Computed values

Formula & Space group & Case & Functional & Remark & Result \\
\hline
amorphous InGaZnO4 of low density (5.53 g/cm³) & - & In atom (bonded to 6 O; 3.98 Å from the defect) at an O vacancy with one H 2.5 Å away (charge -1; as H on metal; the missing O was bonded to 4 In; the metals nearest to the vacant site are In at 1.9 Å, In at 2.0 Å, In at 2.5 Å, In at 2.7 Å and Ga at 3.6 Å) & r²SCAN & such values missed their lab check, which had only other elements; a learned potential made the glass; metals trap two of the electrons, and in HSE06 such forms are almost never as stable as charge +1; includes a lasting rearrangement of the glass & quadrupole coupling constant C_Q of ¹¹⁵In 176 MHz; EFG asymmetry parameter η 0.54 \\
substitutional Mn on the Ru site of the Σ9(221)[1-10] symmetric tilt grain boundary in CsCl-type RuAl & - & number of solute atoms per unit GB area = 1.25 nm⁻² & RPBE & not checked against measurements & segregation energy relative to the equivalent site in bulk RuAl (negative if bound), most stable site -0.31 eV \\
Co & Fm-3m & P interstitial defect (P_{i}), ferromagnetic, a further low-energy configuration, P surrounded by 6 Co, with host Co pushed off the lattice sites, 1.32 Å from the nearest ideal Co position & r2SCAN on rescaled RPBE geometries & not checked against measurements; this functional tends to overestimate metals' moments & energy relative to RPBE's most stable site (P next to 6 Co), without zero-point energy 0.02 eV \\
otherwise clean Si(001) surface in its 2×1 reconstruction under +1.5% in-plane strain & - & reaction SiH2Cl* → SiHCl* + H* (decomposition of an adsorbed fragment; the group's H moves to a surface Si atom that is two bonds from its site) at the two atoms of one dimer (Si-SiH2Cl and Si-Cl), surface supercell of 2.44 nm² & transition-state theory on rev-vdW-DF2//r2SCAN+rVV10 & r2SCAN+rVV10 missed its lab check on barriers; a bare dimer is flat rather than buckled in some state; a spin crossing wasn't calculated; on this stretched face a flat dimer may be lower; the reference surface relaxed to a lower form & common logarithm of the reaction rate constant over the barrier (s⁻¹) at T = 400 °C 4.8; common logarithm of the reaction rate constant over the barrier (s⁻¹) at T = 600 °C 6.7; common logarithm of the reaction rate constant over the barrier (s⁻¹) at T = 800 °C 7.9; common logarithm of the reaction rate constant over the barrier (s⁻¹) at T = 1000 °C 8.7 \\
OH adsorbed on GaN(10-10) whose surface Ga and N atoms each bind a single F and a single H, respectively & - & molecular adsorption, coverage 1.01 nm⁻² & r2SCAN+rVV10 & a bond of the surface opens & surface distortion energy 2.78 eV; adsorbate deformation energy 0.00 eV; interaction energy of the deformed adsorbate and surface -3.58 eV; nonlocal dispersion component of E_ads -0.12 eV; change in zero-point vibrational energy on adsorption 0.15 eV; ω_max of the adsorbate (harmonic) 3623 cm⁻¹ \\
gaseous AlH(NMe2)2 & - & name: bis(dimethylamido)hydridoaluminium & binary-encounter-Bethe (BEB) theory on G0W0 levels//ωB97X-D3(BJ) & not checked against measurements & Maxwellian electron-impact ionization rate coefficient at T_e = 2 eV 7.1e-16 m³/s; Maxwellian electron-impact ionization rate coefficient at T_e = 3 eV 5e-15 m³/s; Maxwellian electron-impact ionization rate coefficient at T_e = 5 eV 3e-14 m³/s; Maxwellian electron-impact ionization rate coefficient at T_e = 10 eV 1.5e-13 m³/s \\
amorphous In-Ga-Zn oxide (In:Ga:Zn = 4:1:1) & - & O atom (bonded to 3 In and 1 Zn at 1.99 to 2.34 Å), defect-free, quenched sample 6 & LAK on r2SCAN geometries & such values missed their lab check; a learned potential made the glass & ¹⁷O NMR quadrupolar coupling parameter C_Q 2.33 MHz \\
rutile TiO2 & P4_2/mnm & Ti-site Co (Co_{Ti}), spin state with total moment 1 μB for defect charge 0 and 2 μB for defect charge -1, metastable form of the defect at charge -1 & DD-r2SCAN & the same atoms are lower as another defect; a lower electronic state was found; depends on the cell's size & mass-weighted atomic displacement between the relaxed 0 and -1 charge states 2.89 amu^½ Å; largest shift in atomic position between the relaxed 0 and -1 charge states 0.17 Å \\
product complex of the gas-phase abstraction SiH(N(CH3)2)3 + F → Si(N(CH3)2)3 + HF & - & doublet spin state & PBE0-D3(BJ)//ωB97X-D3(BJ) & not checked against measurements & ΔH(298 K) relative to separated reactants -216.2 kJ mol⁻¹ \\
wurtzite BeO & - & Be-site B (B_{Be}), spin state with total moment 0 μB for defect charge -1 and 1 μB for defect charge -2 & HISS & it has rearranged away from the named sites; one charge is never the lowest (negative U); one vibration describes it poorly; such values missed their lab check & Huang–Rhys S of the final charge state -1 after a vertical transition at the geometry of charge state -2 41; effective vibrational energy ħΩ of the charge -1 state along the -1/-2 configuration coordinate 62 meV; effective vibrational energy ħΩ of the charge -2 state along the -1/-2 configuration coordinate 55 meV; photoluminescence linewidth at 0 K for recombination of a valence-band hole with the defect in charge state -2 0.76 eV \\
pristine bixbyite-type In2O3(111) & - & C atom (bonded to 3 H and C; one of 2 alike) of intact adsorbed acetylacetone (enol), θ = 0.56 nm⁻² & r2SCAN ΔSCF on r2SCAN+rVV10 geometries & not checked against measurements; at best metastable, as a reacted form is lower & core-level C 1s binding-energy shift relative to C bonded to 3 H and C in gaseous Hacac, a mean over 2 such atoms -1.37 eV; initial-state part of the C 1s shift (relative to C bonded to 3 H and C in gaseous Hacac, a mean over 2 such atoms) -0.23 eV; final-state (screening) part of the C 1s shift (relative to C bonded to 3 H and C in gaseous Hacac, a mean over 2 such atoms) -1.14 eV \\
hydroxylated monoclinic ZrO2(-111), with 4.5 bridging OH per nm² & - & surface Zr atom (bonded to 6 O, and to Cl of the adsorbate; 1.6 Å below the adsorbate-free surface's top heavy atom) beside reacted SOCl2 (split into OS (on O and Zr), HCl (with H from the slab, on Zr) and Cl (on Zr)), coverage 0.75 per nm² & r2SCAN ΔSCF on r2SCAN+rVV10 geometries & its lab check passed, but had no case like this; other products may be lower; less sure for a transition metal in a compound & Zr 3d5/2 BE shift from the substrate signal -0.24 eV; initial-state contribution to the Zr 3d5/2 core-level shift relative to the substrate peak -0.35 eV; final-state (screening) contribution to the Zr 3d5/2 binding energy shift from the substrate line 0.11 eV \\
beta-Ga2O3 & C2/m & Ga-site Ca (Ca_{Ga}), charge 0, spin 1/2, on the Ga site with 6 O at a mean 2.00 Å, about C1 symmetry, nucleus: O with 2 Ga at 1.91 to 2.07 Å and 1 Ca at 2.32 Å, with the most spin & HSE06 & - & l = 1 component of the spin population in the atom's PAW sphere 0.680 electrons \\
InAlP2 & P-4m2 & In-site Co (Co_{In}), at the chemical-potential limit giving the lowest formation energy, Δμ(Co) = -0.38 eV, Δμ(In) = -0.1 eV (elemental references) & r2SCAN with HSE06 band edges & the defect may not keep this charge in a larger cell; not checked against measurements & formation energy (charge +2, Fermi level at VBM) 2.17 eV \\
c-BN & - & H interstitial defect complexed with a B vacancy (H_{i}–V_{B}), charge -2, C3v symmetry, local vibrational mode: the only one, mainly a stretch of N-H & PBEsol at r2SCAN's lattice & - & harmonic wavenumber 2602 cm⁻¹ \\
clean Ge(100)-p(2×2) with buckled dimers & - & band of the N-C stretch of CH3 bonded to N (mixed with the N-C stretch of CH2 bonded to C and N; rock of CH3 bonded to C; the highest in wavenumber of 3 such; one mode per cell) at the reacting site after the step Hf(NEtMe)4 → Hf(NEtMe)3* + NEtMe*, simulation cell of 1.3 nm² & PBEsol & another conformer than in r2SCAN+rVV10; the product may have lower forms & average interatomic distance in the bonds that stretch 1.443 Å \\
amorphous Ga-Zn-O with Ga:Zn = 1:1 & - & O atom (bonded to 1 Ga and 2 Zn; 3.68 Å from the defect) at an O vacancy (charge 0; the missing O was bonded to 3 Ga; nearest metals Ga at 1.6 Å, Ga at 1.7 Å, Ga at 2.4 Å, Zn at 3.0 Å and Zn at 3.4 Å) & r²SCAN & not checked against measurements; a learned potential made the glass; with the core hole its sign may differ & initial-state O 1s core-level shift (CLS) from the mean O binding energy in the defect-free film 0.03 eV; defect-induced initial-state shift in the O 1s binding energy of the same atom 0.09 eV \\
cubic Y2O3 & Ia-3 & O-site N complexed with Y-site Ge (N_{O}–Ge_{Y}), -2 charge state, on the 6-fold coordinated Y site (Y–O = 2.28 Å) & r²SCAN & such values missed their lab check & ΔE_B(O 1s) w.r.t. perfect bulk (initial-state approx., 1 atom, 2.4 Å from defect center) -0.46 eV; ΔE_B(O 1s) w.r.t. perfect bulk (initial-state approx., 1 atom, 2.5 Å from defect center) -0.71 eV; ΔE_B(O 1s) w.r.t. perfect bulk (initial-state approx., 1 atom, 3.1 Å from defect center) -0.91 eV; ΔE_B(O 1s) w.r.t. perfect bulk (initial-state approx., 1 atom, 3.2 Å from defect center) -1.03 eV; ΔE_B(O 1s) w.r.t. perfect bulk (initial-state approx., 1 atom, 3.4 Å from defect center) -0.48 eV; ΔE_B(O 1s) w.r.t. perfect bulk (initial-state approx., 1 atom, 3.6 Å from defect center) -0.50 eV \\
Bi3SbTe6 & R-3m & Mo interstitial defect (Mo_{i}), alloy with ordered site occupancies & r2SCAN+rVV10 & this charge state isn't settled & distance between Mo and its nearest neighbor Sb in the +2 charge state 2.77 Å; distance between Mo and its nearest neighbor Sb in the +1 charge state 2.77 Å; distance between Mo and its nearest neighbor Sb in the 0 charge state 2.68 Å \\
ZrO2 in the polar orthorhombic Pca2_1 structure with S substituted on 6.25% of the anion sites & - & Zr32O60S4 simulation cell under stress-free conditions, homogeneous 180° switching with the roles of the ferroelectric and spacer layers reversed & PBEsol & not checked against measurements & activation barrier for ferroelectric switching 98.1 meV per formula unit; energy of the switched state referenced to the as-built state, dopants staying on the same sites 73.0 meV per formula unit; ferroelectric polarization P_s along c, half of the total reversal 2P_s 54.8 μC/cm2 \\
gas-phase protolysis NbCp(CO)4 + HI → NbI(CO)4 + CpH & - & - & transition-state theory with Eckart tunneling on PBE0-D3(BJ)//ωB97X-D3(BJ) & the same calculation in ωB97M-V missed its lab check on rates & log₁₀ of the second-order rate constant (cm³ molecule⁻¹ s⁻¹) in the infinite-pressure limit at 100 °C -29.9; log₁₀ of the second-order rate constant (cm³ molecule⁻¹ s⁻¹) in the infinite-pressure limit at 200 °C -26.6; log₁₀ of the second-order rate constant (cm³ molecule⁻¹ s⁻¹) in the infinite-pressure limit at 300 °C -24.4; log₁₀ of the second-order rate constant (cm³ molecule⁻¹ s⁻¹) in the infinite-pressure limit at 400 °C -22.8 \\
alpha-Al2O3 & - & Al-site Zr complexed with Al-site Ge (Zr_{Al}–Ge_{Al}), ground-state structure at each charge state q & DD-r2SCAN & the supercell may bias an open shell's anisotropy; not checked against measurements & slope of defect formation energy vs. (001) biaxial tensile strain, charge state -1, Fermi level at VBM -931 meV/%; dE_f/dε (uniaxial stress ∥ [100], tensile ε > 0, q = -1, E_F = E_VBM) -328 meV/% \\
amorphous HfO2 between Ti3AlC(001) electrodes & - & Al atom (bonded to 1 N at 1.84 Å and 7 Ti at 2.79 to 3.17 Å; bonded to the added N; in the electrode's outer plane) at N on O's site (1.6 Å into the amorphous HfO2 from the electrode's outer plane) in a stack & r²SCAN & one small model of the interface; the stack's own moments are left out & q_Bader(Al) in the ground state -0.04 e \\
bare β-Si3N4 (10-10) surface & - & C atom (bonded to 3 H and C) of intact adsorbed EtSH, θ = 0.76 nm⁻² & r2SCAN ΔSCF on r2SCAN+rVV10 geometries & not checked against measurements & ΔE_B(C 1s) relative to C bonded to 3 H and C in C2H5SH(g) 0.23 eV; initial-state part of the C 1s shift (relative to C bonded to 3 H and C in gaseous EtSH) 1.28 eV; final-state (screening) part of the C 1s shift (relative to C bonded to 3 H and C in gaseous EtSH) -1.05 eV \\
4H-SiC & P6_3mc & C-site H (H_{C}), 4H polytype, H displaced from the quasi-cubic C site, q = -1, without phonon-carrier scattering, orientation-averaged & r2SCAN + T-matrix and Boltzmann transport & this method missed its lab check on dopants that give free carriers; the defect's scattering is probably a little low; rough, as it's largely extrapolated to long waves; rough, as a distortion around the defect is nearly unstable & κ_lat(300 K) at a defect concentration of 1×10²¹ cm⁻³ 28.5 W/(m K) \\
PtAl2 & Fm-3m & fluorite lattice, [100] tensile loading under constant 4 GPa hydrostatic confinement, all other strains free to relax, stress and strain as increments from the hydrostatic preload & r²SCAN & past the first instability in r2SCAN & stiffness of the softest long-wavelength acoustic mode at a tensile strain of 10% -15.1 GPa; stiffness of the softest long-wavelength acoustic mode at a tensile strain of 12.5% -26.9 GPa; stiffness of the softest long-wavelength acoustic mode at a tensile strain of 20% -48.8 GPa; stiffness of the softest long-wavelength acoustic mode at a tensile strain of 32.5% -108.9 GPa; stiffness of the softest long-wavelength acoustic mode at a tensile strain of 50% -30.8 GPa \\
wurtzite AlN & P6_3mc & Al-site vanadium, charge +1, spin 1/2, about Cs symmetry, nucleus: N with 1 V at 1.91 Å and 3 Al at 1.92 to 1.93 Å, 1.91 Å from the atom with the most spin, mean of 3 alike & HSE06 & sensitive to the k-mesh & smallest-magnitude principal value of the ¹⁴N hyperfine tensor -0.62 MHz; ¹⁴N HFC principal value A_ii (second largest in magnitude) -5.12 MHz; principal ¹⁴N hyperfine coupling constant of largest magnitude -5.63 MHz; core spin-polarisation contribution to the ¹⁴N Fermi contact term 0.36 MHz \\
I-substituted cubic ZnS (F-43m) ([I] = 8.0×10²⁰ cm⁻³, 3.12% of S sites) & - & non-SOC calculation, ordered array of neutral impurities, host at its undoped r2SCAN lattice constants & LAK on r2SCAN geometries & the same calculation in HSE06 missed its lab check; the sampled k-points may miss some valleys & Fermi energy E_F above the valence-band maximum (VBM) 4.081 eV; shift of the absorption edge to higher energy 1.007 eV; m*_opt (electrons) 0.464 m₀; unscreened free-carrier plasma energy 1.54 eV \\
Ir(CH2CHCH2)(CO)3(g) + 6 H2O(g) → Ir(s) + 3 CO2(g) + 3 CO(g) + 17/2 H2(g) & - & - & RPBE//rev-vdW-DF2 & this method missed its lab check, putting depositions too far uphill & electronic energy of reaction 4.29 eV; Gibbs reaction energy at 200 °C, all gases at 1 bar each -1.46 eV; Gibbs reaction energy at 300 °C, all gases at 1 bar each -2.32 eV; Gibbs reaction energy at 400 °C, all gases at 1 bar each -3.19 eV \\
H interstitial in amorphous In-Sc-O (In:Sc = 5:1) & - & avg. over sites & HSE06 (relaxed in HSE06) & a learned potential made the glass; not checked against measurements; leaves out levels buried in the valence band, so may be too shallow; some of its traps are shallow in r2SCAN, and may ionise in a larger cell & occupied KS defect state energy referenced to the conduction-band minimum in the -1 charge state, as OH beside two trapped electrons -0.96 eV \\
MgZnO2, Pmc2₁ phase, with 12.5% of Zn replaced by Sn (2.6 × 10^21 cm^-3) & - & non-SOC calculation, ordered alloy host at its undoped r2SCAN lattice constants, periodic neutral impurity array & LAK on r2SCAN geometries & not checked against measurements; the host is distorted throughout the cell & energy separation of filled and empty bands in the doped crystal at the calculated k-points 2.224 eV \\
a-SiO2 terminated by OH at an areal density of 4.1 nm⁻² & - & band of the Si-O stretch of OH bonded to Si (the higher in wavenumber of 2 such; 2 modes per cell) at the reacting site after the step O-H* + SiMe3(NC4H8) → O-SiMe2(NC4H8)* + CH4, simulation cell of 1.5 nm² & r2SCAN+rVV10 & not checked against measurements; one small patch, and a learned potential made the glass; the product may have lower forms & IR intensity per cell from the dynamic dipole normal to the surface 130 km/mol \\